Compound; Space group; Case; Theory; V/N [Å³ per atom]
ordered MoS0.25Se1.75; Cm, no. 8; under 1 GPa pressure; vdW-DF; 22.2